Simulation summary

* gas-phase dissociative ionization e⁻ + Al(iPr)2 → Al(iPr) + iPr⁺ + 2 e⁻: CCSD(T)//ωB97X-D3(BJ) (remark: not checked against measurements) thermodynamic threshold energy at 0 K 8.86 eV
* zinc oxide, Mn-for-Zn substitution, in its lowest form at each charge: DD-r2SCAN (remark: not checked against measurements) relaxation volume ΔV_rel of the +1 charge state, Fermi energy at the valence band edge 2.5 Å³, charge-state +1 relaxation volume, Fermi level pinned to the conduction band edge 5.0 Å³, rate of change of the formation energy with equibiaxial tensile strain in (001), charge +1, Fermi level at the top of the valence band -81 meV/%, dE_f/dε for uniaxial stress ∥ [100] (ε > 0 in tension, q = +1, E_F = E_VBM, min. over orientations) -22 meV/%, maximum strain derivative of the defect formation energy over orientations, uniaxial tension along [100], charge state +1, Fermi level at the VBM -22 meV/%
* rutile phase of TiO₂, (101) film at -3% biaxial strain, space group P21/c, the ideal rutile cell's axes: DFT-PBEsol (remark: not checked against measurements) unit cell parameter a 4.531 Å, cell parameter along the b axis 4.455 Å, unit-cell edge length c 2.961 Å, V/f.u. 29.85 Å³, largest absolute difference between a cell angle and 90° 2.8 deg
* aqueous reaction in which water, with the aid of NH₃, breaks the Si-Cl bond on post-halogen-etch silicon (modeled as the cluster Si(SiH₃)₃-Cl), 3 further explicit waters, etchant at 1 mol/L, associative path: ωB97M-V/C-PCM//B3LYP-D4 (remark: this method missed its lab check; the change with temperature is unreliable; rough, as its top isn't a saddle) log10 of the per-bond transition state theory rate in s⁻¹ at 80 °C in 1 M etchant 6.3
* isolated Cu_ad on pseudomorphic Cu_2ML/Ru(0001): r2SCAN+rVV10 (remark: this method missed its lab check on metal adatoms; the added element's arrangement is assumed) adsorption energy relative to the free atom (negative = bound) -3.109 eV
* a shorted capacitor of tetragonal (P4mm) PbTiO3 (001) between Ir-ended IrAl(001) electrodes, 16 cation planes thick, ending in TiO2 below and PbO above, CsCl-type IrAl strained to fit the film, abrupt single-domain model, at the top electrode: TASK on r2SCAN+rVV10 geometries (remark: the same calculation in r2SCAN+rVV10 missed its lab check; the electrode is strained by up to 8.3%; carriers spilled into the film in r2SCAN+rVV10, so barriers and fields reflect a pinned band edge, not the interface; includes any change in the interface's bonding) switching-induced shift of the electron injection barrier (P away from minus toward the electrode) -0.05 eV
* amorphous InGaZnO₄ quenched at 3 K/ps, O atom (bonded to 2 In, 1 Ga and 1 Zn; 2.73 Å from the defect) at an O vacancy holding two H (charge 0; as two H on metals; the missing O was bonded to 2 In and 1 Ga; nearest metals Ga at 1.9 Å, In at 2.0 Å, In at 2.5 Å, Zn at 3.1 Å and Ga at 3.4 Å): HSE06 on r2SCAN geometries (remark: such values missed their lab check; a learned potential made the glass) C_Q(¹⁷O) 3.14 MHz
* amorphous SiO2 with 4.1 OH per nm², reaction O-H* + HfI4 → O-HfI3* + HI at a full inhibitor layer of butylphosphonic acid (bound by BuPO3H2 + OH* → PC4H10O3* + H2O; 3.4 per nm²), less one molecule per cell,, 1.45 nm² cell: HSE06-D3(BJ)//r2SCAN+rVV10 (remark: not checked against measurements; one patch of a glass that a learned potential made; the separated products may be too high; the slab has a lower form) reaction energy from the separated reactants to the separated products -1.03 eV
* rutile phase of TiO₂, (001) film clamped to the lattice of RuO2, space group P42/mnm, the ideal rutile cell's axes a ≤ b: DFT (LDA) (remark: not checked against measurements) unit cell parameter a 4.430 Å, cell parameter along the b axis 4.430 Å, unit-cell edge length c 2.977 Å, V/f.u. 29.21 Å³
* 3C-silicon carbide, Ga-for-Si substitution, charge -1, no free-carrier scattering, 1e20 defects/cm³, 300 K, relaxation-time approximation: HSE06 (partly with r2SCAN force constants) + T-matrix and Boltzmann transport (remark: the same calculation in r2SCAN missed its lab check on dopants that give free carriers; the defect's scattering is probably a little low; may not be converged in the phonon mesh) vibrational frequency below which modes carry 50% of the phonon heat flux 2.7 THz, phonon MFP Λ at κ_cum/κ_L = 50% 1100 nm
* reaction SiH₂(NSi₂H₆)(g) + e⁻ → SiH₂⁺(g) + NSi₂H₆(g) + 2e⁻: B2GP-PLYP-D3(BJ)//ωB97X-D3(BJ) (remark: not checked against measurements) thermodynamic threshold energy at 0 K 12.77 eV
* CH₃CH(CH₃)OH(ads) → CH₃CH(CH₂)OH(ads) + H(ads) on the Ni(111) surface: harmonic transition-state theory on RPBE//rev-vdW-DF2 log10(k_f/s⁻¹) at 200 °C 1.9, log10(k_f/s⁻¹) at 300 °C 3.6, log10(k_f/s⁻¹) at 400 °C 4.9, log10 of the reverse rate constant in s⁻¹ at 300 °C, per site at unit coverages 7.6, log10 of the reaction probability per incident gas molecule at 300 °C -14.1
* silicon, C–C defect pair (C_Si–Cᵢ), charge 0, D2d symmetry, local vibrational mode: the highest of 3, mainly a stretch of C-C: DFT-r2SCAN (remark: the ground state's spin is unsure) mode frequency (harmonic) 1147 1/cm, harmonic wavenumber for a supercell of 64 lattice sites with single-k-point sampling 1155 1/cm, harmonic LVM frequency ω of the doubly ¹³C-labeled defect (both ¹²C replaced) 1102 1/cm
* (100)-oriented 180° domain wall in tetragonal BaTiO₃, at -2.5% biaxial strain across the polar axis: DFT-PBEsol (remark: not checked against measurements) DW energy 27.8 mJ/m², domain-wall migration barrier per unit area 122.6 mJ/m², ΔP (across the wall) 101.7 μC cm⁻²
* amorphous In-Ga-Zn oxide (In:Ga:Zn = 4:1:1), O atom (bonded to 2 In and 1 Ga; 3.51 Å from the defect) at an O vacancy (charge 0; the missing O was bonded to 2 In and 1 Ga; nearest metals In at 1.6 Å, In at 1.8 Å, Ga at 2.8 Å, In at 3.2 Å and In at 3.9 Å): HSE06 on r2SCAN geometries (remark: such values missed their lab check; a learned potential made the glass; includes a lasting rearrangement of the glass) C_Q(¹⁷O) 4.67 MHz
* pristine tungsten (110) substrate, Si atom (in C3H7Si; bonded to C, and to 4 W of the surface) of reacted Si(nPr)Cl3 (split into C3H7Si (on W) and 3 × Cl (on W)), coverage 0.88 per nm²: r2SCAN on r2SCAN+rVV10 geometries (remark: other products may be lower) Q_Bader of Si (ground state) 0.45 e, Bader atomic charge q(Si) in the core-hole final state, hole charge counted -0.36 e, increase in the adsorbate's Bader electron population with the core hole (an overestimate of the charge transfer) 1.45
* bare Mo(110), reaction Mo(cht)(CO)3 → Mo(cht)(CO)2* + CO* (Mo(cht)(CO)3 = tricarbonyl(cycloheptatriene)molybdenum) at a full inhibitor layer of butanethiol (bound by BuSH → C4H9S* + ½ H2; 5.9 per nm²), less one molecule per cell,, 1.54 nm² cell, gas at 10 Pa: transition-state theory on optB88-vdW//r2SCAN+rVV10 (remark: not checked against measurements; a higher saddle may lie on the way; a spectator ligand has slipped on or left its metal; from a constrained structure, not a true saddle; other bonds change too; the inhibitors move aside, over an unknown barrier; the top may be a constrained point on the way into the layer; with estimated vibrations) log10 of the back-reaction rate constant in s⁻¹ at 250 °C -6.5
* HF₂⁻-induced Si–C bond scission in Si(OH)F₂–CH₃ (low-k OSG cluster model) in aqueous solution, 3 further explicit waters, etchant at 1 mol/L, associative path: B3LYP-D4/C-PCM (remark: this method missed its lab check; B3LYP-D4 and ωB97M-V disagree, so the saddle may be misplaced) ΔG at 25 °C from the lower to the upper of the two points defining the ωB97M-V barrier 156.0 kJ/mol
* Zn(acac) adsorbed on Cu(111), acac: acetylacetonate: rev-vdW-DF2 (remark: this method missed its lab check) E_form using solid Zn and CH₄, H₂O and H₂ gases as references 4.22 eV
* B20 rhodium silicide, r2SCAN structure: r2SCAN + Boltzmann transport with a constant relaxation time (remark: this method missed its lab check on Hall coefficients for a constant mean free path; the mean Hall coefficient's sign depends on the scattering that is assumed) ordinary Hall effect (OHE) coefficient at 295 K (weak field, negative for electrons) -44.7 ×10⁻¹⁰ m³/C
* V₃Zn₂N in P4₁32, r2SCAN structure: LAK resistivity–mean free path product, constant-λ approximation 46.5 ×10⁻¹⁶ Ω m²
* perovskite-type SrTiO₃ in which yttrium replaces 3 of the strontium atoms and aluminum replaces 3 of the titanium atoms in 8 formula units, one quasi-random cell, stress-free, space group P1, pseudocubic axes a ≤ b ≤ c, single domain at 0 K and fixed strain: DFT-PBEsol (remark: the same calculation in r2SCAN+rVV10 missed its lab check; the cell is polar, so this may be a frozen ferroelectric's response; omits the quantum motion that keeps real SrTiO3 non-polar) ε_r along a between E = −1 and +1 MV/cm 85.5, P_ind at 1 MV/cm along the less polarizable of +a and −a 7.13 μC cm⁻², energy storage density at 1 MV/cm along the a axis, in the stiffer sense 3.16 J/cm³, P(1 MV/cm) − P(0) along a in the softer sense 7.84 μC cm⁻², energy storage density at 1 MV/cm along the a axis, in the softer sense 3.50 J/cm³
* electron-impact dissociative attachment of IrH(PF₃) gas forming Ir(PF₃) and H⁻: ωB97M-V//ωB97X-D3(BJ) (remark: not checked against measurements; includes a large, rough spin-orbit shift) thermodynamic threshold energy at 0 K 1.88 eV
* OH-covered Cu₂O(100) (5.6 bridging OH per nm²), a model for native Cu oxide, reaction C3H9OSi* + H2 → C3H10OSi + H* at a full inhibitor layer of (dimethylamino)trimethylsilane (bound by SiMe3(NMe2) + H* → SiC3H9* + C2H7N; 2.8 per nm²), 1.43 nm² cell: optB88-vdW//r2SCAN+rVV10 (remark: r2SCAN+rVV10 missed its lab check on layers' densities and losses; the gaseous product is hardly bound there) energy change of reaction from isolated reactants to adsorbed products 0.67 eV
* interstitial Co in amorphous SiOCN containing 11% H, charge 0, mean over cells: PBEsol on r2SCAN geometries (remark: not checked against measurements; the glass is a bond-switching model; a lower path may be missing) diffusion barrier for 10 Å of travel starting at the global-minimum site 2.37 eV
* gas-phase DI channel e⁻ + SiHF₂Cl → 2e⁻ + SiHF₂⁺ + Cl: ωB97M-V//ωB97X-D3(BJ) (remark: not checked against measurements) thermodynamic threshold energy at 0 K 13.33 eV
* gaseous AlH2(OtBu), name: (tert-butoxo)dihydridoaluminium: binary-encounter-Bethe (BEB) theory on Hartree-Fock orbitals with an ωB97M-V threshold (remark: not checked against measurements) 100 eV total electron ionisation (EI) cross-section 14.9 Å², 200 eV total electron ionisation (EI) cross-section 11.9 Å², 500 eV total electron ionisation (EI) cross-section 6.95 Å², 1000 eV total electron ionisation (EI) cross-section 4.21 Å²
* tetragonal (P42/nmc) ZrO2 with Sc on 6.25% of the cation sites and Ta on 6.25% of the cation sites, stress-free, one quasi-random Zr28Sc2Ta2O64 cell: DFT-r2SCAN (remark: not checked against measurements) one third of the trace of the optical dielectric tensor 5.08
* gaseous NbF5(CO)⁻, doublet, anion of: carbonylpentafluoroniobium: ωB97X-D3(BJ) Hirshfeld charge on Nb 0.76 e, lowest F Hirshfeld atomic charge -0.38 e, highest q_Hirshfeld among the F atoms -0.31 e, total Hirshfeld charge of the carbon monoxide ligand -0.05 e, Nb Hirshfeld spin population 0.59, minimum F atomic spin population (Hirshfeld) 0.01
* bare TiN(100), O atom (in ClMoO2; bonded to Mo, and to Ti of the surface; one of 2 alike) of the adsorbed product of the step MoO2Cl2 → MoO2Cl* + Cl*, coverage 0.86 per nm²: r2SCAN ΔSCF on r2SCAN+rVV10 geometries (remark: its lab check passed, but had no case like this; the product may have lower forms) O 1s BE (vs. E_F, one-point calibration to experiment) 530.02 eV
* C in Fd-3m, As on C's site, net spin 0 μB at charge +1 and 1 μB at charge 0: r2SCAN + one-dimensional multiphonon theory with HSE06 coupling (remark: the carrier changes its orbital on the way; depends on the cell's size; from an extrapolated curve; near or past the s-wave limit, so it only shows fast capture; such values missed their lab check badly, and real capture can be far faster) direct multiphonon electron capture cross-section at 300 K, charge state +1 8.8e-14 cm²
* Ta-site Li in amorphous Ru₅₀Ta₅₀, mean over sites: DFT-r2SCAN (remark: not checked against measurements; a learned potential made the glass; only 2 sites gave a value) E_sub with μ_Li and μ_Ta set to the bulk elements 1.12 eV